DFT results

Within DFT-HSE06, GaLiAs4 (space group F222) is found to have a calculated energy band gap of 1.81 eV.

InZnCdOF5 (space group Pc) was studied in DFT-HSE06, where its calculated energy band gap equals 3.79 eV.